Simulation summary

| compound | functional | remark | reaction enthalpy at 298 K [eV] |
|---|---|---|---|
| heterogeneous reaction WCl$_5$(gas) + 5 SiH(CH$_3$)$_3$(gas) → W(solid) + 5 SiCl(CH$_3$)$_3$(gas) + 5/2 H$_2$(gas) | ωB97M(2) with measured sublimation enthalpies | the same calculation in ωB97M-V missed its lab check | -4.94 |